r2SCAN run on SrLaB12 in Fm-3m finished: CIELAB lightness L* = 58, CIELAB a* = -8, CIE b* = -6, colour coordinate C* (CIELAB) = 10
r2SCAN run on Sr2LuOsO6 in P21/c finished: occupation n_2p per O atom = 5.1, DOS-weighted average of E − E_VBM over occupied O 2p states = -3.59 eV
r²SCAN+U run on Fe2(TeO3)3 in Pnma finished: dE_g/dP = 1.5 meV/GPa, calculated derivative of the band gap with respect to ln V = -0.07 eV, calculated change in the smallest direct energy gap per unit volumetric strain = 0.06 eV, d ln μ/d ln V of the magnetic moment μ = 0.00, B = 44.8 GPa
r2SCAN run on UGeTe in I4/mmm finished: avg. Bader vol. (U) = 21.5 Å3, avg. Bader vol. (Ge) = 22.8 Å3, avg. Bader vol. (Te) = 32.4 Å3
r2SCAN run on Sr2ScMg3Sn4 in P-4m2 finished: principal EFG component Vzz at the Sr site = 0.56 ×10²¹ V/m², ηQ(Sr) = 0.90, absolute value of the nuclear quadrupole coupling constant of strontium = 4.10 MHz, frequency of the uppermost Sr NQR line = 0.635 MHz, principal EFG component Vzz at the Sc site = 0.07 ×10²¹ V/m², ηQ(Sc) = 0.00
r2SCAN run on Sc2PdZn6 in C2/m finished: real part of the dielectric constant at a wavelength of 633 nm = -6.5, ε″(633 nm) = 16
r²SCAN+U shifted to the HSE06 gap run on ZrVO4 in I41/a finished: ordinary index no at 589 nm (E ⊥ c) = 2.42, nc(589 nm) = 2.37
HSE06 run on Cs3BrCl2 in P-3m1 finished: calculated band gap = 5.8 eV
r2SCAN run on BaPd2Ag in R-3m finished: principal EFG component Vzz at the Ba site = -11.0 ×10²¹ V/m², ηQ(Ba) = 0.00, absolute value of the nuclear quadrupole coupling constant of barium = 62.7 MHz, frequency of the uppermost Ba NQR line = 31.4 MHz, principal EFG component Vzz at the Pd site = 12.0 ×10²¹ V/m², ηQ(Pd) = 0.00
r2SCAN run on HfIrPtZn in F-43m finished: interband part of Im ε(ω) at a photon energy of 3 eV = 12, interband part of Im ε(ω) at a photon energy of 5 eV = 12
r2SCAN run on Ni2Pt2Cu3 in C2/m finished: absolute local spin moment on Ni including SOC = 0.76 Bohr magnetons, absolute local spin moment on Pt including SOC = 0.16 Bohr magnetons
r2SCAN run on TiCu5Ga2 in P4/mmm finished: shear modulus μ = 40.7 GPa, elastic modulus = 112 GPa, Poisson's ratio = 0.37, calculated density = 8.19 g/cc, B = 147 GPa, elastic anisotropy (universal index) = 11